Calculated properties

According to r2SCAN+rVV10, WMo2O7 (space group P21/c) has a theoretical density of 7.17 g/cc, a formation energy ΔEcp relative to the most competing phases of 47 meV per atom, a cohesive energy of the solid of 6.21 eV per atom and a D(EF) of 0.16 per eV per atom.

At the r2SCAN+U level, LuCuO3 (space group R3c) shows a magnetic moment of 0.00 μB/atom.

According to r2SCAN+U, Y2Cu2O5 (space group Pmmn) has a theoretical density of 5.12 g/cc and a formation energy ΔEcp relative to the most competing phases of 55 meV per atom.

At the r²SCAN level, Sr2TiSiO6 (space group P21/m) (no spin) shows a V/N of 12.8 Å³/atom.

According to r2SCAN+rVV10, tungsten triselenide (WSe3) (space group P212121) has a theoretical density of 7.33 g/cc, a formation energy ΔEcp relative to the most competing phases of 24 meV per atom and a cohesive energy of the solid of 4.56 eV per atom.

According to r²SCAN, the (2 1 0) facet of TiTaMn6 (space group Fm-3m) has a surface energy γ of 2.01 J/m².

According to GGA-PBEsol, Ti2Co3IrIn2 (space group Pn-3m) has a magnetic moment of 0.26 μB/atom.

According to r2SCAN+rVV10, YRhOsS5 (space group P63mc) has a formation energy from the elements of -0.81 eV per atom.

According to r²SCAN, HfTiCrMn3 (space group P63mc) has a formation energy from the elements of -0.11 eV per atom.

At the r²SCAN level, Sc2AlN3 (space group Pmn21) shows a formation energy from the elements of -1.92 eV per atom.

At the r2SCAN+U level, Ti2GeO5 (space group Pbca) shows a theoretical density of 4.29 g/cc and a formation energy ΔEcp relative to the most competing phases of 34 meV per atom.

At the PBEsol, quasi-harmonic to first order level, chromium diboride (CrB2) (space group R-3m) shows an average linear thermal expansion coefficient at 300 K (PBEsol) of 5.1 ppm/°C, a mean linear CTE (300–1000 K, PBEsol) of 7.1 ppm/°C, a mode-averaged Grüneisen parameter at 300 K calculated with the PBEsol functional of 1.34 and a PBEsol temperature derivative of pressure at constant volume at 300 K of 4.39 MPa/K. As measured, CrB2 (hexagonal, P6/mmm) has a linear thermal expansion coefficient of 10.5 10⁻⁶/K.

At the r2SCAN+U level, BaPbCr2O5 (space group P21/m) shows a maximum atomic magnetic moment μ_max of 2.39 μB, a net magnetization of 0.00 T and a magnetic energy difference ΔE = E_other − EFM (lowest-energy other order) of -59 meV per magnetic atom.

At the r²SCAN level, Li2Ba2B15 (space group P4/mmm) shows a magnetic moment of 0.00 μB/atom.

At the r²SCAN level, Sr5GeAs2 (space group P21/c) shows a theoretical density of 4.07 g/cc, a formation energy ΔEcp relative to the most competing phases of 17 meV per atom and a cohesive energy of the solid of 3.39 eV per atom.

According to r²SCAN, Li2NbO3 (space group R-3c) has a magnetic moment of 0.17 μB/atom.